| Crystal | System | Method | Remark | ΔΔE_ads vs. clean surface (positive = weaker binding) [eV] |
|---|---|---|---|---|
| H atom on Ir(111) precovered with 2.5 N,N′-dimethylacetamidinate (Me-amd) groups per nm² | 1.61 nm² cell, Me-amd: N,N'-dimethylacetamidinate | rev-vdW-DF2 | this method missed its lab check on clean surfaces; the clean surface's cell may differ in width | 0.01 |
| CH3 adsorbed on Al-terminated RuAl(100) precovered with 1.9 dmbd per nm² | 1.61 nm² cell, dmbd: 2,3-dimethylbutadiene | r2SCAN+rVV10//rev-vdW-DF2 | the same calculation in rev-vdW-DF2 missed its lab check on clean surfaces; the clean surface's cell may differ in width | 0.03 |
| RuO(cymene) adsorbed on Ru(10-15) precovered with 8.9 O per nm² | 1.69 nm² cell, cymene: p-cymene | RPBE//rev-vdW-DF2 | the same calculation in rev-vdW-DF2 missed its lab check on clean surfaces; the layer rearranges into a higher form than its reference, and a lower one may exist; a bond is so stretched that an adsorbate may be little more than its pieces; the layer has a lower arrangement that the search missed; the search may have missed a lower arrangement of the layer; it binds differently on the clean surface | 1.50 |
| SiH<sub>2</sub>I<sub>2</sub> on Co/Si-terminated CoSi(100) in the presence of preadsorbed silicon (13.7 × 10¹⁴ atoms/cm²) | surface cell area 1.17 nm² | r2SCAN+rVV10//rev-vdW-DF2 | the same calculation in rev-vdW-DF2 missed its lab check on clean surfaces; an adsorbate has partly split; an adsorbed state may be short-lived; it may split as it lands; the slab's lower magnetic state isn't used; it binds differently on the clean surface | 2.12 |
| adsorbed Al(CH<sub>3</sub>)<sub>2</sub>Cl on the Al/Ni-terminated (110) surface of NiAl at a cyclopentadienyl precoverage of 3.7 nm⁻² | surface cell area 1.64 nm² | RPBE//rev-vdW-DF2 | the same calculation in rev-vdW-DF2 missed its lab check on clean surfaces; the clean surface's cell may differ in width; it binds differently on the clean surface | 0.33 |
| HCOO adsorbed on Rh(111) precovered with 2.5 Me-amd per nm² | 1.57 nm² cell, Me-amd: N,N'-dimethylacetamidinate | rev-vdW-DF2 | this method missed its lab check on clean surfaces; the clean surface's cell may differ in width | -0.11 |
| SiH<sub>3</sub>SiH<sub>2</sub>SiH<sub>2</sub> adsorbed on the C<sub>6</sub>H<sub>6</sub>-precovered, Si-terminated C54-TiSi<sub>2</sub>(111) surface (1.7 C<sub>6</sub>H<sub>6</sub>/nm²) | surface cell area 1.82 nm² | optB88-vdW//rev-vdW-DF2 | the same calculation in rev-vdW-DF2 missed its lab check on clean surfaces; an adsorbed state may be short-lived; the clean surface's cell may differ in width | -0.24 |
| atomic Si adsorbed on Ni-terminated δ-Ni<sub>2</sub>Si(100) (axes b < a < c) precovered with 2.9 PF<sub>3</sub> per nm² | surface cell area 1.05 nm² | r2SCAN+rVV10//rev-vdW-DF2 | the same calculation in rev-vdW-DF2 missed its lab check on clean surfaces; the surface itself rearranges | 0.04 |